Simulation summary

[one-shot HSE06 on r2SCAN+rVV10 orbitals and geometries] unsupported (100) nanosheet comprising 6 cationic layers of orthorhombic Pbcn-Hf0.5Zr0.5O2, indexed with a = 4.9 Å, b = 5.7 Å, c = 5.2 Å, alternating Hf/Zr planes, -3% in-plane biaxial strain, unpassivated (remark: not checked against measurements; it may have no barrier to the lower form; only metastable; the k-mesh can miss a band edge): IP (surface with the higher vacuum level) = 7.95 eV, ionization energy of the surface with the lower vacuum level = 7.69 eV, χ (face with higher E_vac) = 3.08 eV, EA (lower-vacuum-level face) = 2.82 eV
[r2SCAN+rVV10] free-standing HfO2 slab (parent phase: polar orthorhombic Pca21, orientation: (010), cation layers: 2), polarization along c, fluorine substituted for oxygen 2:1 on both surfaces, 2 O replaced per surface per 26 Å² cell (remark: not checked against measurements; it may have no barrier to the lower form; only metastable; the k-mesh can miss a band edge): mean IE of the two faces = 10.48 eV, electron affinity averaged over both surfaces = 4.35 eV, theoretical E_g (counting any surface states) = 6.14 eV
[one-shot HSE06 on r2SCAN+rVV10 orbitals and geometries] a free-standing (10-10) film of 8 cation layers cut from hexagonal (P-3m1) La2O3, indexed on a 3.9 × 3.9 × 6.1 Å cell, bare (remark: not checked against measurements; the k-mesh can miss a band edge): IP (surface with the higher vacuum level) = 5.69 eV, ionization energy of the surface with the lower vacuum level = 5.65 eV, χ (face with higher E_vac) = 1.42 eV, EA (lower-vacuum-level face) = 1.38 eV, theoretical E_g (counting any surface states) = 4.27 eV
[one-shot HSE06 on r2SCAN+rVV10 orbitals and geometries] free-standing (001) slab of antipolar orthorhombic (Pbca) ZrO2 with 6 cation layers, indexing cell 10.1 Å × 5.3 Å × 5.1 Å, HF uptake of 2 per 53 Å² per side (remark: not checked against measurements; sensitive to the arrangement of H; the k-mesh can miss a band edge): mean IE of the two faces = 8.09 eV, electron affinity averaged over both surfaces = 2.40 eV, theoretical E_g (counting any surface states) = 5.69 eV